At the r2SCAN+rVV10 level, the reaction ZnEt2 → ZnEt* + Et* (dissociative adsorption) on ruthenium (0001) surface with a quarter monolayer of oxygen adsorbed at hcp sites in a (2×2) pattern (1.01 nm² cell) shows a zero-point correction to ΔE_rxn, from the separated reactants to the product of 0.01 eV.

According to HSE06-D3(BJ)//r2SCAN+rVV10, the reaction Hf(MeCp)2Me(OMe) → Hf(MeCp)2(OMe)* + Me* (opening one of the surface's Si-Si bonds; Hf(MeCp)2Me(OMe) = methoxo(methyl)bis(methylcyclopentadienyl)hafnium) on 2×1-reconstructed Si(100) with both atoms of each dimer terminated by one H apiece (1.18 nm² cell) (remark: r2SCAN+rVV10 missed its lab check on barriers; from a constrained structure, not a true saddle) has a surface reaction barrier starting from the adsorbed state of 1.37 eV and a transition-state energy relative to the separated reactants of 0.53 eV.

According to PBEsol with a finer k-mesh on r2SCAN+rVV10 geometries, a tetragonal PbTiO3(001) film (space group P4mm) between two short-circuited RuO2-terminated SrRuO3(001) electrodes (17 cation planes thick, ending in PbO, cubic perovskite SrRuO3 strained to fit the film, abrupt single-domain model, with Sr in place of all the outermost cations at its top interface, polarized toward the top interface) (remark: the same calculation in HSE06 missed its lab check; carriers spilled into the film in r2SCAN+rVV10, so barriers and fields reflect a pinned band edge, not the interface) has a Schottky barrier for electrons ΦBn (P away from the contact) of 0.89 eV, an n-type SBH (polarization into the interface) of -0.23 eV, a hole Schottky barrier height with polarization pointing away from the interface of 0.70 eV and a hole barrier Φh at the interface with positive bound polarization charge of 1.82 eV.

At the ωB97M-V//ωB97X-D3(BJ) level, the gas-phase ion-pair formation e⁻ + AlMe(vinyl) → Al(vinyl)⁺ + CH3⁻ + e⁻ (remark: not checked against measurements) shows a thermochemical reaction threshold ΔE(0 K) of 9.50 eV.

At the r2SCAN level, an additional O atom in a-WN (mean over cells, most stable site half filled in equilibrium with ideal triplet O2 gas) (remark: not checked against measurements; the glass itself settled at a site, which makes this unsure; a learned potential made the glass) shows a log₁₀(p/bar) of the gas at 25 °C of -78.8, a log₁₀(p/bar) of the gas at 100 °C of -61.0 and a log₁₀(p/bar) of the gas at 400 °C of -29.5.

At the r2SCAN ΔSCF on r2SCAN+rVV10 geometries level, a surface Mo atom (bonded to H, O and 10 Mo; 1.1 Å below the adsorbate-free surface's top heavy atom) beside reacted HCl (split into Cl (on Mo) and H (on Mo)) on O-covered Mo(110) (0.50 ML, threefold sites, 2×1) (coverage 0.89 per nm²) (remark: other products may be lower) shows a BE(Mo 3d5/2) relative to the Fermi edge with single-line experimental calibration of 228.12 eV, a Mo 3d5/2 chemical shift referenced to the substrate's own Mo 3d5/2 line of 0.23 eV, an initial-state Mo 3d5/2 chemical shift referenced to the substrate signal of 0.30 eV and a final-state term of ΔEB(Mo 3d5/2) relative to the substrate peak of -0.07 eV.

According to r2SCAN+rVV10, 3-atom Ni cluster on α-cristobalite SiO2(101) with 4.9 F per 100 Å² (lowest form found, unreacted with the surface) (remark: this method missed its lab check; an atom lies within the surface; rests on an intact structure that is metastable against reacting with the surface) has an E_f/atom, referenced to the bulk metal of 2.80 eV and an average energy per atom needed to remove all atoms of the cluster from the surface to vacuum as free atoms of 2.05 eV.

According to r2SCAN, vacancy-assisted diffusion of substitutional bismuth on silicon sites in 4H-silicon carbide (path: the lowest for long-range travel within one plane, charge -2) (remark: a rival form or path lies close; the supercell may bias an open shell's anisotropy; not checked against measurements) has an energy barrier to migration with the cell volume changed hydrostatically by -1.5% of 3.311 eV, an energy barrier to migration with the cell volume changed hydrostatically by +1.5% of 2.992 eV, a migration energy at -2% biaxial strain in the (001) plane of 3.032 eV, a migration energy at +2% biaxial strain in the (001) plane of 3.278 eV, an activation energy for migration in the most favorable orientation, uniaxially stressed along [100] to -1% strain of 2.992 eV and an activation energy for migration in the most favorable orientation, uniaxially stressed along [100] to +1% strain of 3.109 eV.

According to LAK ΔSCF on r2SCAN geometries, a Zn atom (neighbours O at 1.85, 1.93, 2.06 and 2.16 Å; nearest metal In at 2.98 Å; 2.73 Å from the defect) at interstitial H (charge +1; as a hydroxyl; nearest metals Zn at 2.6 Å, Zn at 2.6 Å, Zn at 2.7 Å, In at 2.9 Å and Ga at 3.1 Å) in a-InGaZnO4 (cooling rate 270 K/ps) (remark: not checked against measurements; a learned potential made the glass; without the cell's charged background, about 0.2 eV higher per unit of positive charge) has a Zn 2p XPS binding energy shift vs. the mean over Zn atoms in the defect-free film of 0.23 eV.

At the a collision-limit estimate on ωB97M(2)//PBE0-D3(BJ) level, the gas-phase reaction Cu(hfac)(NMe3) → Cu(hfac) + NMe3 (hfac: hexafluoroacetylacetonato) (remark: not checked against measurements) shows an upper-bound log10 k(p→∞) at 200 °C, with k in s⁻¹ of 0.6, an upper-bound log10 k(p→∞) at 300 °C, with k in s⁻¹ of 3.8 and an upper-bound log10 k(p→∞) at 400 °C, with k in s⁻¹ of 6.0.

According to PBEsol (partly with r2SCAN force constants) + T-matrix and Boltzmann transport, substitutional phosphorus on the silicon site (PSi) in β-silicon nitride (space group P63/m) (charge -1, P relaxed off the site, like an interstitial beside a vacancy, no free-carrier scattering, 1e20 defects/cm³, averaged over directions) (remark: the same calculation in r2SCAN missed its lab check on dopants that give free carriers; the defect's scattering is probably a little low; this method makes the pure crystal's conductivity far too high) has a phonon thermal conductivity at 200 K of 136 W/mK, a phonon thermal conductivity at 400 K of 70.6 W/mK and a phonon thermal conductivity at 600 K of 48.5 W/mK.

At the r2SCAN ΔSCF on HSE06 geometries level, a Si atom (bonded to 4 N at 1.66 to 1.78 Å; 2.2 Å from the defect's centre; 2.7 Å into the amorphous Si3N4 from the interface at the N face (000-1) of Al0.25Ga0.75N) at an N vacancy (charge +3; 2.3 Å into the amorphous Si3N4 from the interface at the N face (000-1) of Al0.25Ga0.75N) in a stack of polar-oriented Al0.25Ga0.75N with Si3N4 overlayers (remark: atoms' shifts narrowly missed their lab check; one small model of the interface; includes a wider rearrangement of the stack; the frozen core made Si's shifts 12% too large in test molecules) shows a core-level shift (CLS) of Si 2p from its mean binding energy inside the pristine (defect-free) amorphous Si3N4 of 0.92 eV.

According to r2SCAN+rVV10, the reaction Mn(PMe3)2* + 2 Cl* → Mn vacancy + MnCl2(PMe3)2(g) at a top Mn atom (originally bonded to 5 Cl) on (10-14)-oriented MnCl2 surface (1.58 nm² cell) (remark: not checked against measurements; a state may be metastable) has an E_des of the etch product of 2.43 eV.

At the ωB97M-V//ωB97X-D3(BJ) level, the gas-phase ion-pair formation e⁻ + Mo(C2H4)(CO)2 → Mo(CO)2⁻ + C2H4⁺ + e⁻ (remark: not checked against measurements) shows a thermochemical reaction threshold ΔE(0 K) of 11.01 eV.

At the transition-state theory on rev-vdW-DF2//r2SCAN+rVV10 level, bis(ethylcyclopentadienyl)ruthenium adsorbed on a full inhibitor layer of acetic acid (bound by AcOH + OH* → C2H3O2* + H2O; 6.7 per nm²), less one molecule per cell, on a-HfO2 (6.7 OH/nm²) (1.19 nm² cell) (remark: not checked against measurements; one patch of a glass that a learned potential made; with estimated vibrations) shows a log10(k_des/s⁻¹) for molecular desorption at 150 °C of 12.4.

According to PBEsol, pseudomorphic Cu on Zn(0001) (remark: the same calculation in r2SCAN+rVV10 missed its lab check on wetting) has an energy per atom to add ML 1, referenced to strain-free bulk metal (negative if wetting) of 0.39 eV, a ΔEf (ML 2) per atom vs. unstrained bulk metal of -0.01 eV, a ΔEf (ML 3) per atom vs. unstrained bulk metal of 0.02 eV, a change in surface energy on adding the first monolayer, relative to the bulk metal of 1.07 J m⁻², a monolayer binding energy per adatom, relative to atoms in vacuum, for the first ML (> 0 if bound) of 3.69 eV and an energy of the substrate-capped first monolayer relative to the uncapped overlayer, per film atom of -0.44 eV.

According to r2SCAN with semicore states, an O atom (bonded to 2 In and 2 Ga at 1.88 to 2.54 Å) in amorphous In-Ga-Zn-O (In:Ga:Zn = 2:2:1) (defect-free, quenched sample 8) (remark: such values missed their lab check; a learned potential made the glass) has a ¹⁷O QCC (C_Q) of 4.20 MHz.

According to r2SCAN, interstitial H at the intrinsic stacking fault on (111) in GaSb (space group F-43m) (charge +1) has a Bader charge of H at the lowest-energy site in the fault of -0.38 e, a dNN(H), lowest-energy fault site of 1.769 Å, a net atomic charge of H from Bader analysis, far from the fault of -0.38 e and a dNN(H) far from the fault of 1.768 Å.

At the r2SCAN level, an O atom (bonded to 1 In and 3 Zn; 3.36 Å from the defect) at an O vacancy holding two H (charge +2; as one H on metal and a hydroxyl; the missing O was bonded to 3 In and 1 Zn; nearest metals Zn at 1.9 Å, In at 2.2 Å, In at 2.2 Å, In at 2.7 Å and Zn at 3.3 Å) in amorphous In-Zn oxide (In:Zn = 1:1) (remark: not checked against measurements; a learned potential made the glass; the structure isn't a minimum in HSE06; without the cell's charged background, about 0.2 eV higher per unit of positive charge; with the core hole its sign may differ) shows an initial-state O 1s binding energy relative to the average for oxygen in the defect-free film of 0.39 eV and an initial-state ΔBE(O 1s) vs. the same atom without the defect of 0.22 eV.

At the r2SCAN+rVV10//rev-vdW-DF2 level, an acac adlayer on Al/Ni-terminated NiAl(110) (0.94 nm² cell, acac: acetylacetonate) (remark: not checked against measurements; the surface itself rearranges; at best metastable in rev-vdW-DF2; may be far too high, as forms that rebuild the surface were set aside) shows an adlayer formation energy per adsorbate at 5.3 nm⁻², from CH4(g), H2O(g) and H2(g) of 5.88 eV.

According to r2SCAN+rVV10, the reaction WF6 → WF6* (between the inhibitors) at a full inhibitor layer of butanethiol (bound by BuSH → C4H9S* + ½ H2; 5.6 per nm²), less one molecule per cell, on clean TiN(100) (1.78 nm² cell) (remark: not checked against measurements; the inhibitors move aside, over an unknown barrier; the reference layer relaxed to a lower form) has a reaction energy to the adsorbed products, relative to the separated reactants of -1.97 eV.

According to r2SCAN, the intrinsic stacking fault (ISF) on (111) in AlAs (aluminum arsenide) (space group F-43m) has a fault energy per unit area of 27.1 mJ/m² and an unrelaxed fault energy of 27.9 mJ/m².

According to r2SCAN, non-polar orthorhombic (Pbcn) HfO2 with Se on 6.25% of the anion sites (stress-free, Hf32O60Se4 cell) (remark: not checked against measurements) has a computed electronic band gap (counting any defect levels) of 3.4 eV.

At the B2GP-PLYP-D3(BJ)//ωB97X-D3(BJ) level, the gas-phase ion-pair formation e⁻ + AsHEt → AsEt⁺ + H⁻ + e⁻ (remark: not checked against measurements) shows a thermochemical reaction threshold ΔE(0 K) of 10.73 eV.